Crystal & Symmetry & Case & Theory & Remark & Result \\
\hline
rutile SnO$_{2}$ & P4$_{2}$/mnm, tetragonal & $\mathrm{Ag_{Sn}}$, charge -1, spin 1, about D2h symmetry, nucleus: O with 2 Sn at 2.02 Å and 1 Ag at 2.14 Å, 2.14 Å from the atom with the most spin, mean of 4 alike & r²SCAN on HSE06 geometries & in a test radical the isotropic part was over 25% off the all-electron value & ¹⁷O isotropic hyperfine coupling constant -40.1 MHz; A$_{dip}$(¹⁷O) (A∥ = A$_{iso}$ + 2A_dip) -14.9 MHz \\
m-HfO$_{2}$ & - & $\mathrm{Al_{Hf}}$-$\mathrm{Cu_{i}}$ associate, charge +3, spin 1/2, about C1 symmetry, nucleus: O with 1 Cu at 1.80 Å, 1 Al at 2.18 Å and 2 Hf at 2.23 to 2.36 Å, 2.61 Å from the atom with the most spin & DD-PBE0 on HSE06 geometries & - & ¹⁷O isotropic hyperfine coupling constant -3.83 MHz; A$_{dip}$(¹⁷O) (A∥ = A$_{iso}$ + 2A_dip) -5.08 MHz; ¹⁷O quadrupole coupling constant -6.91 MHz; spin density integrated over the atom's Voronoi cell 0.028 electrons \\
hafnium zirconium oxide (HfZrO$_{4}$) & Pc, monoclinic & $\mathrm{Mg_{Hf}}$-$\mathrm{v_{O}}$ associate, polar orthorhombic phase, Hf and Zr in alternate (001) planes, charge +1, spin 1/2, on the O site with 2 Hf and 1 Zr at a mean 2.11 Å, about C1 symmetry, nucleus: O with 1 Mg at 2.06 Å, 2 Zr at 2.10 to 2.23 Å and 1 Hf at 2.21 Å, 2.84 Å from the atom with the most spin & r²SCAN on HSE06 geometries & this charge is never the stable one; in a test radical the isotropic part was over 25% off the all-electron value & ¹⁷O isotropic hyperfine coupling constant -5.42 MHz; A$_{dip}$(¹⁷O) (A∥ = A$_{iso}$ + 2A_dip) -4.90 MHz \\
baddeleyite (ZrO$_{2}$) & - & $\mathrm{Cl_{O}}$-$\mathrm{Y_{Zr}}$ associate, charge +1, spin 1/2, on the O site with 3 Zr at a mean 2.09 Å, about C1 symmetry, nucleus: O with 4 Zr at 2.17 to 2.28 Å, 2.82 Å from the atom with the most spin & HSE06 hybrid DFT & this charge is never the stable one & ¹⁷O isotropic hyperfine coupling constant -4.67 MHz; A$_{dip}$(¹⁷O) (A∥ = A$_{iso}$ + 2A_dip) -3.99 MHz; ¹⁷O quadrupole coupling constant -0.94 MHz; EFG asymmetry (V$_{xx}$ − V$_{yy}$)/V$_{zz}$ 0.30; spin density integrated over the atom's Voronoi cell 0.021 electrons; site-projected net spin of s character (PAW sphere) 0.001 electrons \\
C-type Y$_{2}$O$_{3}$ & - & $\mathrm{Cu_{Y}}$, charge -1, spin 1/2, on the Y site with 6 O at a mean 2.28 Å, about C1 symmetry, nucleus: O with 1 Cu at 2.07 Å and 3 Y at 2.28 to 2.37 Å, 2.07 Å from the atom with the most spin, mean of 2 alike & r²SCAN on HSE06 geometries & in a test radical the isotropic part was over 25% off the all-electron value & ¹⁷O isotropic hyperfine coupling constant -37.1 MHz; A$_{dip}$(¹⁷O) (A∥ = A$_{iso}$ + 2A_dip) -14.3 MHz \\
alpha-Al$_{2}$O$_{3}$ & - & $\mathrm{C_{O}}$-$\mathrm{Ga_{Al}}$ associate, charge 0, spin 1, about C1 symmetry, nucleus: O with 4 Al at 1.86 to 1.99 Å, 2.73 Å from the atom with the most spin, mean of 2 alike & DD-PBE0 on HSE06 geometries & - & ¹⁷O isotropic hyperfine coupling constant -12.3 MHz; A$_{dip}$(¹⁷O) (A∥ = A$_{iso}$ + 2A_dip) -3.33 MHz; ¹⁷O quadrupole coupling constant 2.26 MHz; spin density integrated over the atom's Voronoi cell 0.040 electrons \\
rutile GeO$_{2}$ & - & $\mathrm{Os_{Ge}}$, charge +1, spin 3/2, about D2h symmetry, nucleus: O with 2 Ge at 1.89 Å and 1 Os at 1.94 Å, 1.94 Å from the atom with the most spin, mean of 2 alike & r²SCAN on HSE06 geometries & the ground state is unsure; in a test radical the isotropic part was over 25% off the all-electron value & ¹⁷O isotropic hyperfine coupling constant -3.72 MHz; A$_{dip}$(¹⁷O) (A∥ = A$_{iso}$ + 2A_dip) -3.97 MHz \\
beta-Ga$_{2}$O$_{3}$ & - & $\mathrm{Li_{Ga}}$-$\mathrm{v_{O}}$ associate, charge +1, spin 1/2, on the Ga site with 4 O at a mean 1.84 Å and the O site with 3 Ga at a mean 1.91 Å, about C1 symmetry, nucleus: O with 3 Ga at 1.86 to 2.01 Å, 2.53 Å from the atom with the most spin & PBEsol on HSE06 geometries & - & ¹⁷O isotropic hyperfine coupling constant -22.8 MHz; A$_{dip}$(¹⁷O) (A∥ = A$_{iso}$ + 2A_dip) -30.6 MHz; ¹⁷O quadrupole coupling constant 2.19 MHz; spin density integrated over the atom's Voronoi cell 0.191 electrons \\
zinc oxide (ZnO) & - & $\mathrm{Ir_{Zn}}$, charge 0, spin 3/2, about C3v symmetry, nucleus: O with 4 Zn at 1.96 to 1.98 Å, 5.02 Å from the atom with the most spin, mean of 6 alike & r²SCAN on HSE06 geometries & in a test radical the isotropic part was over 25% off the all-electron value & ¹⁷O isotropic hyperfine coupling constant -1.57 MHz; A$_{dip}$(¹⁷O) (A∥ = A$_{iso}$ + 2A_dip) -0.20 MHz \\
alpha-quartz SiO2 & P3221 & S on O's site next to Sn on Si's site, charge +1, spin 1/2, about C1 symmetry, nucleus: O with 2 Si at 1.62 Å, 3.3 Å from the atom with the most spin & DD-PBE0 on HSE06 geometries & - & ¹⁷O isotropic hyperfine coupling constant -6.15 MHz; A$_{dip}$(¹⁷O) (A∥ = A$_{iso}$ + 2A_dip) -1.79 MHz; ¹⁷O quadrupole coupling constant -5.30 MHz; spin density integrated over the atom's Voronoi cell 0.013 electrons \\
rutile TiO$_{2}$ & - & $\mathrm{Ru_{Ti}}$, charge +1, spin 3/2, about D2h symmetry, nucleus: O with 1 Ru at 1.93 Å and 2 Ti at 2.00 to 2.02 Å, 1.93 Å from the atom with the most spin, mean of 4 alike & r²SCAN on HSE06 geometries & in a test radical the isotropic part was over 25% off the all-electron value & ¹⁷O isotropic hyperfine coupling constant -6.72 MHz; A$_{dip}$(¹⁷O) (A∥ = A$_{iso}$ + 2A_dip) 4.67 MHz \\
zircon-type HfSiO$_{4}$ & - & $\mathrm{Fe_{Hf}}$, charge +1, spin 7/2, about C1 symmetry, nucleus: O with 1 Si at 1.69 Å and 1 Fe at 2.12 Å, 2.12 Å from the atom with the most spin & HSE06 hybrid DFT & - & ¹⁷O isotropic hyperfine coupling constant -18.9 MHz; A$_{dip}$(¹⁷O) (A∥ = A$_{iso}$ + 2A_dip) -13.2 MHz; ¹⁷O quadrupole coupling constant -10.0 MHz; EFG asymmetry (V$_{xx}$ − V$_{yy}$)/V$_{zz}$ 0.77; spin density integrated over the atom's Voronoi cell 0.719 electrons; site-projected net spin of s character (PAW sphere) 0.020 electrons \\